GGA-PBEsol predicts that interface diffusion of F along the Ir(111)‖3C-SiC(111) coincidence interface (Si-terminated 3C-SiC) (matched at 4:3 surface cells, rotated by 30°, SiC strained by 1.9% and 1.9%) (remark: the same calculation in r2SCAN missed its lab check; an idealized interface) has a migration barrier of the F_Ir–V_Ir complex in the [-101] direction of 3.01 eV, a migration barrier of the F_Ir–V_Ir complex in the [1-21] direction of 3.01 eV, an interstitial F migration energy along [-101] of 0.66 eV and an interstitial F migration energy along [1-21] of 0.66 eV.